Computed values

With revTPSS, we obtain for Be substituting for Cr (12-fold site) in Cr [Pm-3n] (1 in 32) a density of states N(E) averaged over approximately E_F ± 0.4 eV of 0.828 states/eV per atom.
With r2SCAN+D3(BJ)-ATM, we obtain for tetragonal GaAgSc₂ [P4/mmm, no. 123] a density of states N(E) averaged over approximately E_F ± 0.4 eV of 0.662 states/eV per atom.
Calculations on monoclinic Zr₂Y₃CaN₆ [C2/m, no. 12] with HSE12s yield a density of states N(E) averaged over approximately E_F ± 0.4 eV of 0.129 states/eV per atom.
With OFR2, we obtain for a substitutional Pb impurity at the Ti site (site 4 of 4) in monoclinic NbTi₄HfN₆ [Pm, no. 6] (sublattice concentration 1/8) a density of states N(E) averaged over approximately E_F ± 0.4 eV of 0.372 states/eV per atom.
Calculations on a neutral O interstitial in Sr8BiSb5 [I-4] (28-atom cell) with OFR2 yield a density of states N(E) averaged over approximately E_F ± 0.4 eV of 0.575 states/eV per atom.
Calculations on a substitutional Cr impurity at the Sn site in full-Heusler SnCo₂Mn (sublattice concentration 1/8) with DFT-r2SCAN (remark: doubtful) yield a density of states N(E) averaged over approximately E_F ± 0.4 eV of 0.465 states/eV per atom, a spin polarisation in the vicinity of the Fermi level of 15.76 %, a net μ_spin per cell of 42.2 Bohr magnetons and a maximum spin magnetic moment on a single atom of 3.620 Bohr magnetons.
With r2SCAN+D3(BJ), we obtain for a substitutional W impurity at the Ta site (site 1 of 2) in 4Hc-tantalum diselenide [P6₃mc, no. 186] (sublattice concentration 1/12) a density of states N(E) averaged over approximately E_F ± 0.4 eV of 0.618 states/eV per atom.
Calculations on β-Cr2N [P-31m] with MVS yield a density of states N(E) averaged over approximately E_F ± 0.4 eV of 1.037 states/eV per atom.
With rev-vdW-DF2, we obtain for a substitutional In impurity at the Al site in orthorhombic AlGaCa₂ [Cmcm, no. 63] (sublattice concentration 1/8) a density of states N(E) averaged over approximately E_F ± 0.4 eV of 0.614 states/eV per atom.
Calculations on Nb substituting for Ta in Mg3TaPd4 [P4/mmm] (1 in 4) with DFT-PBEsol yield a density of states N(E) averaged over approximately E_F ± 0.4 eV of 0.413 states/eV per atom.
With DFT-HSE06, we obtain for a neutral vacant Ca site (4-fold site) in tetragonal Pd₂Ca₃ [P4/mbm, no. 127] (supercell of 30 atoms) a density of states N(E) averaged over approximately E_F ± 0.4 eV of 0.393 states/eV per atom.
Calculations on orthorhombic NiCr₂B₂ [Immm, no. 71] with MS-B86bl yield a density of states N(E) averaged over approximately E_F ± 0.4 eV of 0.580 states/eV per atom.
With DFT-PBEsol, we obtain for ZrPtNi4 [F-43m] a density of states N(E) averaged over approximately E_F ± 0.4 eV of 1.154 states/eV per atom, a G_VRH of 107.0 GPa, an isotropic Young's modulus in the Voigt–Reuss–Hill (VRH) scheme of 277.3 GPa, an elastic modulus C11 of 358.5 GPa, an elastic modulus C12 of 160.6 GPa and an elastic modulus C44 of 112.7 GPa.
With DFT-PBEsol, we obtain for orthorhombic GaAlIn₂Sc₈ [Imm2, no. 44] a density of states N(E) averaged over approximately E_F ± 0.4 eV of 1.153 states/eV per atom, a highest zone-center phonon frequency of the computed cell of 279.1 cm^-1 and a ΔH_mix relative to Sc₄InAl (P6̄m2) and Sc₄InGa (P6̄m2) of -1.954 meV/atom.
With SCAN, we obtain for tetragonal TaTiGe [I4/mmm, no. 139] a density of states N(E) averaged over approximately E_F ± 0.4 eV of 0.579 states/eV per atom.
With DFT-HSE06, we obtain for tetragonal Sn₃Mg₄Ba₂Sb [P4̄m2, no. 115] a density of states N(E) averaged over approximately E_F ± 0.4 eV of 0.181 states/eV per atom.
Calculations on Y4Ga3Al [Pmm2] with r2SCAN-L yield a density of states N(E) averaged over approximately E_F ± 0.4 eV of 0.763 states/eV per atom.
With rev-vdW-DF2, we obtain for tetragonal AgRh₅La₈ [I4̄, no. 82] a density of states N(E) averaged over approximately E_F ± 0.4 eV of 0.614 states/eV per atom.
With DFT-r2SCAN, we obtain for In substituting for Pd in BaPdGa6 [P4/mmm] (1 in 4) a density of states N(E) averaged over approximately E_F ± 0.4 eV of 0.289 states/eV per atom.
Calculations on a substitutional Au impurity at the Cu site (next to 6 Ag and 6 Cu) in rhombohedral Cu₇Ag₂ [R3̄, no. 148] (sublattice concentration 1/28) with DFT-PBEsol yield a density of states N(E) averaged over approximately E_F ± 0.4 eV of 0.298 states/eV per atom.
Calculations on a neutral Hf vacancy in HfFe4Pt [F-43m] (24-atom cell) with DFT-r2SCAN yield a density of states N(E) averaged over approximately E_F ± 0.4 eV of 0.642 states/eV per atom, a spin polarisation in the vicinity of the Fermi level of -56.63 % and a maximum spin magnetic moment on a single atom of 2.774 Bohr magnetons.
With DFT-PBEsol, we obtain for Sb substituting for Sn in SrLa2Sn2 [P4/mbm] (1 in 12) a density of states N(E) averaged over approximately E_F ± 0.4 eV of 0.811 states/eV per atom.
With DFT-r2SCAN, we obtain for AgAl [Pm-3m] (remark: doubtful) a density of states N(E) averaged over approximately E_F ± 0.4 eV of 0.432 states/eV per atom.
Calculations on a substitutional Bi impurity at the W site in MoPt2-type Pt₂W (sublattice concentration 1/9) with r2SCAN+rVV10 yield a density of states N(E) averaged over approximately E_F ± 0.4 eV of 0.500 states/eV per atom.